{"formula": "indium zinc oxide (amorphous, 2 In per 1 Zn)", "case": "nearest metal to an H on metal at interstitial H (charge -1)", "xc": "LAK on r2SCAN geometries", "remark": "such values missed their lab check, which had only other elements; a learned potential made the glass; some sites aren't minima in HSE06; some sites include a lasting rearrangement of the glass; most sites probably have a lower form", "unsigned ¹¹⁵In QCC (C_Q), avg. of 17 In sites [MHz]": 248, "lower end of the range of ¹¹⁵In C_Q magnitudes at 17 indium sites [MHz]": 151, "¹¹⁵In nuclear quadrupole coupling constant C_Q (absolute value, maximum over 17 indium sites) [MHz]": 398, "1σ dispersion in the magnitude of C_Q (e²qQ/h) for ¹¹⁵In over 17 indium sites [MHz]": 75, "¹¹⁵In quadrupole coupling constant magnitude C_Q averaged over the 3 sites where the ¹¹⁵In bonds to 4 O and 1 H [MHz]": 271, "¹¹⁵In quadrupole coupling constant magnitude C_Q averaged over the 14 sites where the ¹¹⁵In bonds to 5 O and 1 H [MHz]": 243}